Simulation summary

| Crystal | System | Theory | Remark | EB(Ta 4f7/2) − EB(substrate Ta 4f7/2) [eV] | Ta 4f7/2 XPS shift due to initial-state effects, measured from the substrate's own peak [eV] | Core-hole screening contribution to the Ta 4f7/2 BE shift relative to the substrate signal [eV] |
|---|---|---|---|---|---|---|
| bare θ-TaN(0001), ending in Ta | surface Ta atom (bonded to 3 N; level with the surface's top heavy atom; one of 12 alike) | r2SCAN ΔSCF on r2SCAN+rVV10 geometries | its lab check passed, but had no case like this | -0.92 | -0.41 | -0.51 |